Calculations on an O atom (bonded to 2 In, 1 Ga and 1 Zn at 1.89 to 2.43 Å) in amorphous InGaZnO4 quenched at 3 K/ps (pristine, quenched model 5) with r2SCAN with semicore states (remark: such values missed their lab check; a learned potential made the glass) yield a quadrupole coupling C_Q of ¹⁷O of 3.10 MHz.